r2SCAN gives a (0 0 1)-oriented surface of ThRu2B2 (Fddd, no. 70) (thickness t = 10.0 Å) an E_vac − EF of 3.18 eV.
PBEsol gives a (11-20)-oriented surface of InGaP2 (P3m1, no. 156) (thickness t = 8.1 Å) an electron affinity (EA) of 3.82 eV.
PET-MAD-S 1.6 (machine-learned potential) predicts that SnSi3C4 (Cm, no. 8) has a heat of formation of 0.75 eV atom⁻¹.
HSEsol predicts that a sheet of SnPtSe2S2 has an electron affinity (EA) of 4.53 eV.
PET-MAD-S 1.6 (machine-learned potential) predicts that a (10-10)-oriented surface of epsilon-TaN (P-62m, no. 189) (thickness t = 10.5 Å) has a surface energy γ of 3.46 J/m².
PBEsol predicts that Co4HfZrSi4 (C2/m) has a lattice parameter a of 10.27 Å, a lattice constant b of 3.703 Å, a cell parameter along the c axis of 7.407 Å, a ρ_calc of 7.806 g/cm^3, a nearest-neighbor distance averaged over all atoms of 2.349 Å and a lattice angle β of the conventional cell of 111.1 °.
revPBE gives substitutional antimony on the silicon site (site 1 of 4) in TiPt2PdSi4 (Pm, no. 6) (doped with 12.5% antimony) a D(E) averaged from about 0.4 eV below to about 0.4 eV above EF of 0.533 states/eV per atom.
PBEsol gives a (0 1 0)-oriented surface of rammelsbergite (NiAs2) (thickness t = 8.6 Å) an E_vac − EF of 4.92 eV.
PBEsol gives tetragonal SrZrO3 (I4/mcm, no. 140) a mean clamped-ion dielectric constant of 4.678, a polarization-averaged long-wavelength refractive index of 2.163 and a linear birefringence (e-ray index minus o-ray index) of 0.035.
PET-OMAD-S (machine-learned potential) predicts that Sn3PbS4 (Pm-3m, no. 221) has an average volume per atom of 24.2 Å³/atom.
rev-vdW-DF2 gives a neutral tungsten-on-selenium antisite in WSeTe (P-6m2, no. 187) (24-atom supercell) a mean outward relaxation of the nearest neighbours around the defect of -0.184 Å and a displacement d_max of the most displaced host atom of 0.184 Å.
r2SCAN gives a (0 0 1)-oriented surface of TiN (thickness t = 4.2 Å) a theoretical E_gap of 0.00 eV. As measured, bulk TiN (rock-salt (B1), Fm-3m) has a band gap of 0 eV (a metal, no gap).
LDA predicts that a (11-20)-oriented surface of SiGe (R-3m, no. 166) (slab thickness 7.9 Å, H-passivated) has an E_vac − E_VBM of 4.71 eV.
vdW-DF-C09 predicts that an atomically thin sheet of rhombohedral graphite (C) (R-3m, no. 166) (2 monolayers) has a cleavage energy Ecl of 0.97 J/m².
PBEsol gives a (0 0 1)-oriented surface of CoNiSi2 (P21, no. 4) (thickness t = 4.4 Å) a surface energy γ of 1.60 J/m².
PET-OMat-S+D3(BJ) (machine-learned potential) gives In3GaSe3S (Cm, no. 8) (remark: without LO-TO splitting) an ω_max(Γ) of 277 cm-1.